Calculated properties

We ran r2SCAN on HSE06 geometries on a silicon monovacancy adjacent to a germanium monovacancy in zinc-blende Si0.5Ge0.5 (an ordered alloy, charge -2, spin 1, about Cs symmetry, nucleus: Ge with 3 Si at 2.41 to 2.42 Å, with the most spin, mean of 2 alike) (remark: the isotropic part lacks core polarization) and found that its ⁷³Ge Fermi contact hyperfine interaction is -92.1 MHz and its b(⁷³Ge) (hyperfine tensor with A∥ = a + 2b) is -6.49 MHz.

We ran r2SCAN on HSE06 geometries on an oxygen monovacancy adjacent to an oxygen monovacancy in hexagonal GeO2 (charge -1, spin 1/2, about C2 symmetry, nucleus: Ge with 2 O at 1.83 Å, with the most spin) (remark: the isotropic part lacks core polarization) and found that its ⁷³Ge Fermi contact hyperfine interaction is -463 MHz and its b(⁷³Ge) (hyperfine tensor with A∥ = a + 2b) is -8.74 MHz.

When a germanium vacancy adjacent to a germanium vacancy in diamond-cubic Ge (Fd-3m) (at the measured lattice, charge -3, spin 1/2, about C1 symmetry, nucleus: Ge with 3 Ge at 2.48 to 2.50 Å, 3.34 Å from the atom with the most spin) is calculated with DD-PBE0 on HSE06 geometries (remark: probably depends on the cell's size; sensitive to the k-mesh; rough, as it's sensitive to the k-mesh; the isotropic part lacks core polarization), the ⁷³Ge Fermi contact hyperfine interaction is -18.7 MHz and the b(⁷³Ge) (hyperfine tensor with A∥ = a + 2b) is -0.99 MHz.

We ran HSE06 on a nitrogen substitutional on oxygen adjacent to a germanium substitutional on silicon in alpha-quartz SiO2 (P3221) (charge +1, spin 1, about C1 symmetry, nucleus: Ge with 3 O at 1.70 to 1.71 Å and 1 N at 1.90 Å, part of the defect, 1.9 Å from the atom with the most spin) (remark: the isotropic part lacks core polarization) and found that its ⁷³Ge Fermi contact hyperfine interaction is 9.63 MHz and its b(⁷³Ge) (hyperfine tensor with A∥ = a + 2b) is 0.39 MHz.